Calculated properties

[ωB97X-D3(BJ) (ωB97X-V for some structures)] oxidative addition reaction Ru(C₆H₆) + SiHCl₃ → RuH(SiCl₃)(C₆H₆) in the gas phase (remark: an atom bridges the metal and another atom in the product): 298 K reaction entropy at 1 bar = -169.5 J/(mol K), ΔZPVE from reactants to products = 6.9 kJ mol⁻¹